Calculated properties

La3Y2Ir2 (space group C2/m), 193Ir Mössbauer spectrum by DFT (r2SCAN) → chemical isomer shift of Ir relative to iridium metal 2.84 mm/s
SrIr₃Sn₂ (space group P6/mmm, no. 191), 193Ir Mössbauer spectrum by DFT (r2SCAN) → chemical isomer shift of Ir relative to iridium metal -0.92 mm/s